First-principles data

| compound | case | method | remark | segregation energy from its most stable site in bulk Cu (negative if bound) [eV] |
|---|---|---|---|---|
| Cr diffusion along the coincidence interface of Cu(111) with β-Si3N4(0001) | lattices matched 9:1 by surface cells, in-plane rotation 0°, Si3N4 lattice strained to fit by -0.3% and -0.3% | r²SCAN | this method missed its lab check; an idealized interface | -0.60 |
| O diffusing along the Σ7 (321) grain boundary with symmetric tilt about [-111] in face-centred cubic Cu | - | GGA-PBEsol | the same calculation in r2SCAN missed its lab check | -0.96 |
| C diffusion along the coincidence interface of Cu(111) with Ti-terminated TiN(111) | matched at 4:3 surface cells, rotated by 30°, TiN strained by -2.4% and -2.4% | RPBE | the same calculation in r2SCAN missed its lab check; an idealized interface | -2.19 |